Computed values

[DFT (PBEsol)] a 6-atom Sb cluster on bare TiN(111), ending in Ti, lowest heaped or upright form (remark: the slab's magnetism may be an artefact): min. d(Sb–Sb), intracluster = 2.83 Å, d_min to surface Ti = 2.63 Å, Bader net charge on the supported cluster (positive = electron-deficient) = -2.62 e, Σm_Hirshfeld over the cluster atoms (spin only) = 0.0 Bohr magnetons, adhesion energy relative to the free cluster frozen in its supported geometry (positive = bound) = 13.13 eV
[r²SCAN+rVV10] a 6-atom Sb cluster on monolayer WSe2, lowest heaped or upright form: min. d(Sb–Sb), intracluster = 2.85 Å, d_min to surface Se = 3.70 Å, Bader net charge on the supported cluster (positive = electron-deficient) = 0.09 e, Σm_Hirshfeld over the cluster atoms (spin only) = 0.0 Bohr magnetons, adhesion energy relative to the free cluster frozen in its supported geometry (positive = bound) = 0.87 eV
[r²SCAN+rVV10] a 2-atom Sb cluster on bare monoclinic HfO2(-111), lowest flat-lying form: min. d(Sb–Sb), intracluster = 2.60 Å, d_min to surface O = 2.08 Å, Bader net charge on the supported cluster (positive = electron-deficient) = 0.11 e, Σm_Hirshfeld over the cluster atoms (spin only) = 0.0 Bohr magnetons, adhesion energy relative to the free cluster frozen in its supported geometry (positive = bound) = 1.57 eV
[r²SCAN+rVV10] Ru(0001)-supported Sb6 cluster, most stable three-dimensional or standing geometry: min. d(Sb–Sb), intracluster = 2.97 Å, d_min to surface Ru = 2.59 Å, Bader net charge on the supported cluster (positive = electron-deficient) = 0.89 e, Σm_Hirshfeld over the cluster atoms (spin only) = 0.0 Bohr magnetons, adhesion energy relative to the free cluster frozen in its supported geometry (positive = bound) = 15.60 eV
[r²SCAN+rVV10] 2-atom Sb cluster on H-passivated Si(111) with one H per surface Si atom, most stable three-dimensional or standing geometry: min. d(Sb–Sb), intracluster = 2.48 Å, d_min to surface H = 3.17 Å, Bader net charge on the supported cluster (positive = electron-deficient) = 0.02 e, Σm_Hirshfeld over the cluster atoms (spin only) = 0.0 Bohr magnetons, adhesion energy relative to the free cluster frozen in its supported geometry (positive = bound) = 0.18 eV
[r²SCAN+rVV10] Cu(111)-supported Sb2 cluster, minimum-energy surface-parallel geometry: min. d(Sb–Sb), intracluster = 2.94 Å, d_min to surface Cu = 2.56 Å, Bader net charge on the supported cluster (positive = electron-deficient) = 0.13 e, Σm_Hirshfeld over the cluster atoms (spin only) = 0.0 Bohr magnetons, adhesion energy relative to the free cluster frozen in its supported geometry (positive = bound) = 4.85 eV
[r²SCAN+rVV10] W(110)-supported Sb6 cluster, minimum-energy surface-parallel geometry: min. d(Sb–Sb), intracluster = 3.32 Å, d_min to surface W = 2.68 Å, Bader net charge on the supported cluster (positive = electron-deficient) = -1.35 e, Σm_Hirshfeld over the cluster atoms (spin only) = 0.0 Bohr magnetons, adhesion energy relative to the free cluster frozen in its supported geometry (positive = bound) = 23.42 eV
[DFT (PBEsol)] Ti(0001)-supported Sb5 cluster, minimum-energy surface-parallel geometry (remark: the program warned about an electronic state; the slab's magnetism may be an artefact): min. d(Sb–Sb), intracluster = 3.02 Å, d_min to surface Ti = 2.65 Å, Σm_Hirshfeld over the cluster atoms (spin only) = 0.0 Bohr magnetons, adhesion energy relative to the free cluster frozen in its supported geometry (positive = bound) = 17.53 eV